Computed values

formula & space group & case & functional & remark & result \\
\hline
ordered Cd$_{0.8}$Hg$_{0.2}$O & C2/m, monoclinic & (100) facet, 19.3 Å film & DFT-PBEsol & - & density of states within about 0.2 eV of the Fermi energy 0.089 states/eV per atom \\
Ba$_{2}$HfFeO$_{6}$ & Fm$\bar{3}$m, cubic & neutral O monovacancy (V$_{O}$), 30-atom cell, from the pure elements & r2SCAN+rVV10 & doubtful: it includes the strain energy of another functional's geometry & defect formation enthalpy ΔH$_{f}$ 2.29 eV \\
Mg8Pt4Pd2ZnIn & P2/m & - & DFT-PBEsol & - & formation energy per atom -0.62 eV/atom \\
AuInSb & P3m1 & (11-20) surface, 12.2 Å film & DFT-PBEsol & - & vacuum work function 4.48 eV \\
Fe2Co3 & R-3m & (10-11) surface, 8.5 Å film & DFT (LDA) & not the ground state; doubtful: it includes the strain energy of another functional's geometry & E$_{surf}$ 3.55 J/m² \\
Cs$_{4}$TlCl$_{5}$ & I4, tetragonal & - & r2SCAN+SOC & doubtful & hole eff. mass (directional harmonic avg.) 2.442 m_0 \\
Ta2Pt9Ni & P4/mmm & - & PBEsol+DMFT & - & max. long-lived d moment (PM state) 0.840 μB; maximum short-time (τ = 0) d-shell moment 1.045 μB \\
Mg$_{6}$YAg$_{4}$ & P$\bar{6}$m2, hexagonal & neutral Mg monovacancy (V$_{Mg}$) (13-fold site), 33-atom cell & r2SCAN+rVV10 & - & density of states within about 0.4 eV of the Fermi energy 0.411 states/eV per atom \\
NiCu$_{5}$Al$_{4}$ & Cm, monoclinic & - & DFT-r2SCAN & - & density of states within about 0.2 eV of the Fermi energy 0.278 states/eV per atom \\
Sc$_{4}$PdGa$_{3}$ & P4/mmm, tetragonal & - & optB88-vdW & doubtful: it includes the strain energy of another functional's geometry & formation energy per atom -0.70 eV/atom \\
Pt10GeSi4 & C2/m & (110) surface, 10.7 Å film & DFT-r2SCAN & - & density of states within about 0.2 eV of the Fermi energy 0.392 states/eV per atom \\
Pb2Cd2S3Te & Cm & - & GAM & doubtful: it includes the strain energy of another functional's geometry & formation energy per atom -0.29 eV/atom \\
AuBi$_{2}$F$_{12}$ & P$\bar{1}$, triclinic & free-standing 2D crystal, 1 layer & HISS+SOC & - & density of states within about 0.2 eV of the Fermi energy 0.201 states/eV per atom \\
Au$_{12}$CuIn$_{3}$ & P4/mmm, tetragonal & neutral Au monovacancy (V$_{Au}$) (site 2 of 5), 32-atom cell & WC & - & density of states within about 0.4 eV of the Fermi energy 0.328 states/eV per atom \\
NaAg$_{2}$Cl$_{3}$ & I4/mmm, tetragonal & (110) facet, 11.0 Å film & DFT-r2SCAN & - & E$_{surf}$ 0.21 J/m² \\
Ti$_{2}$Pd$_{2}$GaSb & I$\bar{4}$2d, tetragonal & - & DFT-PBEsol & - & cell volume per atom 18.2 Å^3/atom \\
Li$_{2}$CrO$_{2}$F & P$\bar{3}$m1, trigonal & Co substitutional on Li (Co$_{Li}$), 1 in 8 & DFT-r2SCAN & not the ground state & cell parameter a 2.920 Å; unit-cell edge length c 7.077 Å; ⟨d⟩ from the doped site to its 6 NNs 2.127 Å; relative change in volume per atom 1.540 % \\
CaAs$_{2}$ & P2$_{1}$/m, monoclinic & (010) facet, 5.7 Å film & DFT-HSE06 & - & computed bandgap energy 0.25 eV \\
HfTa7C8 & P2/m & neutral Hf-on-Ta antisite (site 2 of 5), 32-atom cell & r2SCAN+SOC & - & density of states within about 0.4 eV of the Fermi energy 0.286 states/eV per atom \\
SrMgPd$_{2}$Ga & I$\bar{4}$m2, tetragonal & (100) facet, 6.3 Å film & r2SCAN+SOC & - & E$_{surf}$ 0.96 J/m² \\
SrPt3Si2 & P6/mmm & - & DFT-PBEsol & - & density of states within about 0.4 eV of the Fermi energy 0.491 states/eV per atom \\
Cr2Al3 & P4132 & (110) surface, 9.1 Å film & DFT-r2SCAN & - & density of states within about 0.2 eV of the Fermi energy 0.766 states/eV per atom \\
Ba$_{2}$Sr$_{2}$Zn & I4/mmm, tetragonal & (101) facet, 12.1 Å film & DFT-HSE06 & - & computed bandgap energy 0.00 eV \\
SrAg2GaGe & I4mm & Zn substituting for Ag, 1 in 10 & PET-OMat-S (machine-learned potential) & - & energy of substitution -0.18 eV \\